Computed values

BaMnSbF (P4/nmm), (101) surface, ending in Sb over MnF
functional: r2SCAN+rVV10
surface relaxation Δz of the outer Sb atoms (relative to the slab center, outward positive): 0.03 Å

C₄H₆DyFO₆ (No. 12), (001) surface plane, terminated by a half-occupied layer of F, with 2 H beneath
functional: r2SCAN+rVV10
surface relaxation Δz of the outer F atoms (relative to the slab center, outward positive): 0.06 Å

Ti₂BN (No. 63), (110) surface plane, Ti-terminated, with N, Ti and B beneath
functional: r2SCAN
surface relaxation Δz of the outer Ti atoms (relative to the slab center, outward positive): -0.05 Å

double perovskite Sr₂InIrO₆, (011) surface plane, terminated by a half-occupied layer of In, with O beneath
functional: r2SCAN
surface relaxation Δz of the outer In atoms (relative to the slab center, outward positive): 0.07 Å

4H-ZnS (P63mc), (10-10) surface, ending in ZnS over Zn2S2
functional: r2SCAN
surface relaxation Δz of the outer Zn atoms (relative to the slab center, outward positive): -0.53 Å
surface relaxation Δz of the outer S atoms (relative to the slab center, outward positive): 0.17 Å

ScFe₆Sn₆ (No. 191), (0001) surface plane, terminated by a half-occupied layer of Sn, with Sn beneath
functional: r2SCAN
surface relaxation Δz of the outer Sn atoms (relative to the slab center, outward positive): 0.10 Å

La₃ZnO (No. 74), (110) surface plane, terminated by a half-occupied layer of O, with La beneath
functional: r2SCAN+rVV10
surface relaxation Δz of the outer O atoms (relative to the slab center, outward positive): -0.56 Å

Cr3S4-type FeTi2S4 (C2/m), (20-1) surface, ending in S over Ti
functional: r2SCAN
surface relaxation Δz of the outer S atoms (relative to the slab center, outward positive): 0.06 Å

MgZn₃Se₄ (No. 121), (102) surface plane, MgZn₃Se₄-terminated, with MgZn₃Se₄ beneath
functional: r2SCAN
surface relaxation Δz of the outer Se atoms (relative to the slab center, outward positive): 0.15 Å
surface relaxation Δz of the outer Zn atoms (relative to the slab center, outward positive): -0.50 Å
surface relaxation Δz of the outer Mg atoms (relative to the slab center, outward positive): -0.42 Å

Ba2BiInO6 (Fm-3m), (111) surface, ending in half a plane of Bi over BaO3
functional: r2SCAN
surface relaxation Δz of the outer Bi atoms (relative to the slab center, outward positive): -0.01 Å

L21 Ru₂FeSi, (111) surface plane, terminated by a half-occupied layer of Si, with Ru beneath
functional: r2SCAN
surface relaxation Δz of the outer Si atoms (relative to the slab center, outward positive): -0.28 Å

pyrochlore yttrium dititanate, (110) surface plane, terminated by a half-occupied layer of YTi, with 2 O beneath
functional: r2SCAN
surface relaxation Δz of the outer Ti atoms (relative to the slab center, outward positive): -0.14 Å
surface relaxation Δz of the outer Y atoms (relative to the slab center, outward positive): -0.11 Å

BaZn₂Al₂ (No. 139), (101) surface plane, Zn-terminated, with Al beneath
functional: r2SCAN
surface relaxation Δz of the outer Zn atoms (relative to the slab center, outward positive): -0.05 Å

ZrBi (Cmcm), (010) surface, ending in Bi over 2 Bi
functional: r2SCAN
surface relaxation Δz of the outer Bi atoms (relative to the slab center, outward positive): 0.07 Å

Y5Ir2 (C2/c), (100) surface, ending in Y over Ir
functional: r2SCAN
surface relaxation Δz of the outer Y atoms (relative to the slab center, outward positive): -0.17 Å

lanthanum lutetium oxide (No. 62), (100) surface plane, terminated by 2 O, with LaO beneath
functional: r2SCAN
surface relaxation Δz of the outer O atoms (relative to the slab center, outward positive): -0.36 Å